KSb(PO4)2 (R-3) was studied in r2SCAN meta-GGA, where its strongest infrared line equals 959 cm-1, its strongest infrared line's intensity equals 4151 km/mol, its total infrared intensity equals 8067 km/mol and its highest polar longitudinal frequency equals 1289 cm-1.

demicheleite-(I) (BiSI) (Pnma) was studied in r2SCAN+rVV10 and r2SCAN, where its strongest infrared line equals 192 cm-1, its strongest infrared line's intensity equals 376 km/mol, its total infrared intensity equals 1012 km/mol and its highest polar longitudinal frequency equals 299 cm-1.

Within r2SCAN meta-GGA, rhombohedral K2TiSi3O9 (R3) is found to have a strongest infrared line of 909 cm-1, a strongest infrared line's intensity of 2708 km/mol, a total infrared intensity of 14134 km/mol and a highest polar longitudinal frequency of 1119 cm-1.

Within r2SCAN+rVV10 and r2SCAN, Sc2CF2 (P-3m1) is found to have a strongest infrared line of 438 cm-1, a strongest infrared line's intensity of 3571 km/mol, a total infrared intensity of 6698 km/mol and a highest polar longitudinal frequency of 704 cm-1.

Within r2SCAN meta-GGA, YCu2ScO2Se2 (P4mm) is found to have a strongest infrared line of 366 cm-1, a strongest infrared line's intensity of 3386 km/mol, a total infrared intensity of 6327 km/mol and a highest polar longitudinal frequency of 594 cm-1.

trigonal CaZnO2 (P3121) was studied in r2SCAN meta-GGA, where its strongest infrared line equals 340 cm-1, its strongest infrared line's intensity equals 670 km/mol, its total infrared intensity equals 2259 km/mol and its highest polar longitudinal frequency equals 631 cm-1.

monoclinic HgCd2Te3 (Cc) was studied in r2SCAN+rVV10 and r2SCAN, where its strongest infrared line equals 134 cm-1, its strongest infrared line's intensity equals 127 km/mol, its total infrared intensity equals 793 km/mol and its highest polar longitudinal frequency equals 161 cm-1.

Within r2SCAN+U and HSE06, monoclinic Fe2(SeO4)3 (P21/c) is found to have a strongest infrared line of 840 cm-1, a strongest infrared line's intensity of 1275 km/mol, a total infrared intensity of 14096 km/mol and a highest polar longitudinal frequency of 991 cm-1.

Within r2SCAN+U and HSE06, lanthanum orthoferrite (LaFeO3) is found to have a strongest infrared line of 266 cm-1, a strongest infrared line's intensity of 687 km/mol, a total infrared intensity of 5533 km/mol and a highest polar longitudinal frequency of 650 cm-1.

orthorhombic MnSeO4 (Pnma) was studied in r2SCAN+U and HSE06, where its strongest infrared line equals 785 cm-1, its strongest infrared line's intensity equals 617 km/mol, its total infrared intensity equals 2961 km/mol and its highest polar longitudinal frequency equals 946 cm-1.

monoclinic NbSbO5 (C2/c) was studied in r2SCAN meta-GGA, where its strongest infrared line equals 725 cm-1, its strongest infrared line's intensity equals 3171 km/mol, its total infrared intensity equals 10134 km/mol and its highest polar longitudinal frequency equals 981 cm-1.

tetragonal Sc2Ti2O5Se2 (I4/mmm) was studied in r2SCAN meta-GGA, where its strongest infrared line equals 244 cm-1, its strongest infrared line's intensity equals 5766 km/mol, its total infrared intensity equals 20425 km/mol and its highest polar longitudinal frequency equals 1018 cm-1.